First-principles data

tetragonal bismuth oxide bromide by rev-vdW-DF2 → heat of formation -1.22 eV/atom [experimental value: formation enthalpy -297 kJ/mol]